Si: the Si(001) surface with 1 C, 1 Si, 1 Sn and 2 H added, structure df902f by PBEsol → energy from the start -2.48 eV